| compound | case | theory | remark | result |
|---|---|---|---|---|
| elementary step SiHF3* + * → SiF3* + H* on Mo(110) | - | optB88-vdW//rev-vdW-DF2 | the same calculation in rev-vdW-DF2 missed its lab check; it probably has a faster way to split; no saddle, as the path falls straight to the products | maximum energy along the proposed reaction path, relative to the adsorbed reactant 0.00 eV; E_max of the proposed path vs. gas-phase reactant -0.29 eV |
| W(110), with half a layer of O in threefold hollows (2×1) | etch step *W + *OH + HF(g) → *W-F + H2O(g) (HF turning OH into H2O; once the site has reacted with 1 HF), 1.13 nm² cell | r2SCAN+rVV10 | - | d_W-F (new bond, product) 1.90 Å |
| 180° ferroelectric domain wall lying in the (10-10) plane of wurtzite Al0.667Ga0.333N | the zigzag inversion boundary IDB*, one random arrangement of 216 sites | LDA on r2SCAN+rVV10 geometries | not checked against measurements | DW energy 296 mJ/m²; average activation energy per unit wall area for moving a flat domain wall by one step 567 mJ/m² |
| EtOH adsorbed on amorphous HfO2 with 6.7 OH per nm² | coverage 0.84 per nm², intact | RPA+rSE@PBEsol//r2SCAN+rVV10 | not checked against measurements; one small patch, and a learned potential made the glass | energy of adsorption, negative when adsorption is favorable -1.13 eV |
| single Fe atom on freestanding pristine monolayer 1T-TiS2 | at the transition state for passing through | r2SCAN+rVV10 | - | sheet deformation energy 2.84 eV |
| HCN adsorbed on the Ir(211) surface | - | rev-vdW-DF2 | this method missed its lab check | Ead (negative = bound) -2.01 eV; formation energy relative to CH4(g), NH3(g) and H2(g) 1.20 eV |
| SiF4⁻ formation by DEA to SiF4(py) with loss of pyridine in the gas phase | py: pyridine | r2SCAN-D4//ωB97X-D3(BJ) | not checked against measurements | minimum energy thermochemically required for the reaction at 0 K 0.65 eV |
| low-density a-InGaZnO4 (ρ = 5.53 g/cm³) | In atom (bonded to 5 O; 3.66 Å from the defect) at an O vacancy holding two H (charge 0; as two H on metals; the missing O was bonded to 2 In and 2 Zn; nearest metals In at 2.0 Å, Zn at 2.2 Å, In at 2.3 Å, Zn at 2.5 Å and Zn at 3.5 Å) | r2SCAN meta-GGA | such values missed their lab check, which had only other elements; a learned potential made the glass | indium-115 quadrupolar coupling C_Q 230 MHz; quadrupolar asymmetry 0.83 |